First-principles data

| crystal | case | method | result |
|---|---|---|---|
| [Ti(C6H4O2)2(OH)2]2- (solvent: water) | distorted octahedral, singlet, ligand bound by 4 phenolic O; ligand, in any protonation state: catecholate | B3LYP-D4/C-PCM with no outer waters | O–H bond length for the most positively charged H 0.968 angstrom; zero-point energy (ZPE) 521.2 kJ mol⁻¹; ligancy of Ti 6 |
| [Cd(C4H4O6)(OH)(H2O)2]- in aqueous media | distorted octahedral, singlet, ligand bound by 2 alcohol OH and 1 carboxyl O, protonated at coordinated alcohol O ×2; ligand, in any protonation state: L-tartrate | B3LYP-D4/C-PCM with no outer waters | O–H bond length for the most positively charged H 0.971 angstrom; zero-point energy (ZPE) 398.2 kJ mol⁻¹; ligancy of Cd 6 |
| aqueous [Mn(HSO4)(H2O)5]⁺ | octahedral, sextet, ligand bound by 1 sulfuryl O, protonated at sulfuryl O; ligand, in any protonation state: sulfate | B3LYP-D4/C-PCM with no outer waters | O–H bond length for the most positively charged H 0.972 angstrom; zero-point energy (ZPE) 393.0 kJ mol⁻¹; ligancy of Mn 6 |
| aqueous [VO(C2O4)(H2O)3] complex | distorted octahedral, doublet, ligand bound by 2 carboxyl O; ligand, in any protonation state: oxalate | B3LYP-D4/C-PCM with no outer waters | O–H bond length for the most positively charged H 0.972 angstrom; zero-point energy (ZPE) 274.7 kJ mol⁻¹; ligancy of V 6 |